Compound  Symmetry  Theory  Remark  Excess enthalpy over a mechanical mixture of C2/m Ba₄Au₃ and C2/m Ba₄Cu₃ [meV per atom]
monoclinic Ba₄CuAu₂  No. 12  PBEsol+D3(BJ)  doubtful: it includes the strain energy of another functional's geometry  -23.22